{"compound": "amorphous SiO2 with 4.1 OH per nm²", "system": "reaction O-H* + Ru(C6H6)(chd) → O-Ru(C6H6)(chd·H)* (Ru(C6H6)(chd) = (benzene)(1,3-cyclohexadiene)ruthenium) at a full inhibitor layer of acetic acid (bound by AcOH + OH* → C2H3O2* + H2O; 3.4 per nm²), less one molecule per cell,, 1.45 nm² cell", "method": "r²SCAN+rVV10", "remark": "a spectator ligand has slipped on or left its metal; an unconfirmed saddle; one patch of a glass that a learned potential made; the slab has a lower form", "reacting H-C distance at the transition state [Å]": 1.33, "reacting Ru-O distance at the transition state [Å]": 2.92, "reacting O-H distance at the transition state [Å]": 1.42, "reacting Ru-C distance at the transition state [Å]": 2.26}
{"compound": "amorphous Si₃N₄ with surface densities of 4.3 NH₂ and 4.3 NH per nm²", "system": "reaction N-H* + Ru(EtCp)2 → N-Ru(EtCp)* + EtCpH (Ru(EtCp)2 = bis(ethylcyclopentadienyl)ruthenium) at a full inhibitor layer of 2,2,6,6-tetramethyl-3,5-heptanedione (enol) (bound by Hthd + NH2* → C11H19O2* + NH3; 1.7 per nm²), less one molecule per cell,, surface cell area 1.16 nm²", "method": "r²SCAN+rVV10", "remark": "one patch of a glass that a learned potential made; the reference layer relaxed to a lower form; the slab has a lower form", "reacting H-C distance at the transition state [Å]": 1.27, "reacting Ru-N distance at the transition state [Å]": 2.11, "reacting N-H distance at the transition state [Å]": 1.48, "reacting Ru-C distance at the transition state (shortest of 5) [Å]": 2.20, "reacting Ru-C distance at the transition state (longest of 5) [Å]": 3.31}
{"compound": "OH-terminated amorphous Al₂O₃ (7.2 OH nm⁻²)", "system": "reaction O-H* + AlMe2(OiPr) → O-AlMe(OiPr)* + CH4 (AlMe2(OiPr) = isopropoxodimethylaluminium) at a full inhibitor layer of bis(dimethylamino)dimethylsilane (bound by SiMe2(NMe2)2 + H* → SiC4H12N* + C2H7N; 1.8 per nm²), less one molecule per cell,, surface cell area 1.11 nm²", "method": "r²SCAN+rVV10", "remark": "one patch of a glass that a learned potential made; the slab has a lower form", "reacting H-C distance at the transition state [Å]": 1.40, "reacting Al-O distance at the transition state [Å]": 1.76, "reacting O-H distance at the transition state (shortest of 3) [Å]": 0.99, "reacting O-H distance at the transition state (longest of 3) [Å]": 1.75, "reacting Al-C distance at the transition state [Å]": 2.11}
{"compound": "OH-terminated amorphous TiO₂ (4.1 OH nm⁻²)", "system": "reaction O-H* + Ru(tmm)(CO)3 → O-Ru(CO)3(tmm·H)* (Ru(tmm)(CO)3 = tricarbonyl(trimethylenemethane)ruthenium) at a full inhibitor layer of ethanol (bound by EtOH + OH* → C2H5O* + H2O; 4.1 per nm²), less one molecule per cell,, surface cell area 1.46 nm²", "method": "r²SCAN+rVV10", "remark": "one patch of a glass that a learned potential made", "reacting H-C distance at the transition state [Å]": 1.49, "reacting Ru-O distance at the transition state [Å]": 2.23, "reacting O-H distance at the transition state [Å]": 1.16, "reacting Ru-C distance at the transition state [Å]": 3.62}